At the Boltzmann equation in the hybrid HSE06 level, NiWO4 (nickel tungstate) (P2/c) (remark: without scattering by spins) shows a highest-to-lowest directional ratio of lattice thermal conductivity κ_l at 300 K obtained by solving the BTE with HSE06 of 1.85, a smallest principal value of the HSE06 BTE lattice thermal conductivity tensor at 300 K of 5.68 W/(m·K), an average κ_L at 300 K (HSE06, BTE) of 7.77 W/(m·K) and an average lattice thermal conductivity at 300 K for a grain size of 20 nm (HSE06) of 3.48 W/(m·K).

According to DFT (r2SCAN), WRe3 (P-6m2) has a magnetic moment of 0.0 Bohr magnetons per atom.

At the Boltzmann transport with scattering in proportion to the density of states (r2SCAN's bands fitted to HSE06's, with spin-orbit coupling) level, Ba4VN4 (P-1) (temperature: 600, bands: hse06, doping: 19) shows a Seebeck coefficient α at 600 K for 10¹⁹ cm⁻³ electron doping with relaxation time τ ∝ 1/DOS of -303 μV/K and a thermoelectric power for 10¹⁹ holes/cm³ at 600 K in the DOS scattering model of 275 μV/K.

At the DFT (r2SCAN) level, D019 Mn3Ga (P6_3/mmc) shows a magnetic moment of 1.0 Bohr magnetons per atom. Experiment gives it a saturation moment per atom of 0.015 μB (Ni3Sn type (D0_19), 0 K, from saturation magnetization).

According to r2SCAN+rVV10, Sr3Al2P4 (C2/c) has a bulk modulus of 57 GPa.

According to hybrid DFT (HSE06), Sb2As3Se9 (P2_1/c) has a calculated bandgap energy of 1.7 eV.

According to r2SCAN, from the optical spectrum, MgZr2N3 (Immm) has a ħω_p (Drude) of 5.06 eV.

At the vdW-DF-cx level, TbAl2Si2 (P-3m1) shows a heat of formation of -0.4 eV atom⁻¹.